Crystal; Space group; Method; Remark; Energy of mixing ΔE_mix (reference states: Li8HfO6 and Na8HfO6, both in space group R-3) [meV per atom]
Na5Li3HfO6; R3, #146; SevenNet-0 (machine-learned potential); doubtful: the cell and its end members may not have kept one structure; -4.639